Computed values

According to PBEsol ΔSCF on HSE06 geometries, a Si atom (bonded to 2 O at 1.76 to 1.79 Å, 1 C at 1.81 Å and 1 Si at 2.31 Å; 2.6 Å from the defect's centre; 0.8 Å into the amorphous SiO2 from the interface) at Si on C's site (charge +2; 0.3 Å into the 4H-SiC from the interface) in a stack of SiO2 on 4H-SiC(11-20) (remark: atoms' shifts narrowly missed their lab check; one small model of the interface; includes a wider rearrangement of the stack; atoms move off their sites; the frozen core made Si's shifts 12% too large in test molecules) has a final-state contribution to the Si 2p core-level shift relative to the same atom without the defect of 0.03 eV. At the PBEsol ΔSCF on r2SCAN+rVV10 geometries level, a C atom (in C6H18HfN3; bonded to 3 H and N; one of 6 alike) of the adsorbed product of the step Hf(NMe2)4 → Hf(NMe2)3* + NMe2* on pristine GaAs (110) facet (coverage 0.74 × 10¹⁴ cm⁻²) (remark: not checked against measurements; the product may have lower forms) shows a core-level C 1s binding-energy shift relative to C bonded to 3 H and N in gaseous Hf(NMe2)4, a mean over 8 such atoms of -0.34 eV. According to r²SCAN, a boron atom occupying a germanium lattice site complexed with a vacancy on the silicon sublattice in zinc-blende SiGe (F-43m) (atomically ordered alloy, C_3v-symmetric defect with q = -1) (remark: the ground state's spin is unsure; another spin is lower in r2SCAN) has a B–Si separation averaged over 3 neighbours of the defect's boron atom (64-site supercell, single-k-point sampling) of 2.037 Å and a net μ_spin of 2 μ_B. According to r2SCAN ΔSCF on r2SCAN+rVV10 geometries, a surface In atom (bonded to 4 O, and to 2 F of the adsorbate; 1.0 Å below the adsorbate-free surface's top heavy atom) beside reacted WF6 (split into F5W (on In and O) and F (on In)) on clean In2O3(111) (bixbyite, space group Ia-3) (coverage 0.56 × 10¹⁴ cm⁻²) (remark: its lab check passed, but had no case like this; other products may be lower) has an In 3d5/2 core-level shift with respect to the substrate line of 0.43 eV, an In 3d5/2 initial-state shift vs. the substrate line of 0.21 eV and a final-state component of the In 3d5/2 CLS (referenced to the substrate line) of 0.22 eV. According to r2SCAN with HSE06 band edges, cobalt in an interstitial position in Aurivillius-phase Ta2Bi2SrO9 (Cmc21) (remark: a lower state may be missing; less sure for a partly filled d or f shell; the host's gap is unsure) has a charge-state transition level (3+/4+) referenced to the VBM of 1.32 eV, a charge-state transition level (3+/4+) under the CBM of 2.44 eV, a charge-state transition level (2+/3+) referenced to the VBM of 2.02 eV, a charge-state transition level (2+/3+) under the CBM of 1.74 eV, a charge-state transition level (+/2+) referenced to the VBM of 2.54 eV and a charge-state transition level (+/2+) under the CBM of 1.22 eV. At the transition-state theory with Eckart tunneling on CCSD(T)//ωB97X-D3(BJ) level, the gas-phase abstraction reaction of IrCl(CO)3 with SiH3 to give Ir(CO)3 and SiH3Cl (remark: not checked against measurements; in ωB97M-V at 300 °C it's limited by collisions, so only an upper bound; overstated, as the saddle lies below the reactants; strong spin-orbit coupling is left out; its basis overbinds saddles with such heavy atoms, so the barrier is probably too low) shows a log10 of the bimolecular rate constant in cm³/(molecule·s) at 100 °C (high-pressure limit) of -9.4, a log10 of the bimolecular rate constant in cm³/(molecule·s) at 200 °C (high-pressure limit) of -9.7, a log10 of the bimolecular rate constant in cm³/(molecule·s) at 300 °C (high-pressure limit) of -10.2 and a log10 of the bimolecular rate constant in cm³/(molecule·s) at 400 °C (high-pressure limit) of -10.8. At the rev-vdW-DF2 level, the reaction MoH2Cp2* → MoH2(Cp)* + (Cp)* on Mo(110) (remark: this method missed its lab check; it probably has a faster way to split) shows a saddle-point energy with respect to the gaseous reactant of -4.31 eV. At the BEEF-vdW on rescaled rev-vdW-DF2 geometries level, Ni substituting for one Al atom in the outermost atomic layer of Al-terminated NiAl(100) (remark: the same calculation in rev-vdW-DF2 missed its lab check on pure metals; the clean slab may be magnetic) shows a substitution energy E_sub (Ni from FM bulk Ni, Al to bulk Al) of 0.12 eV.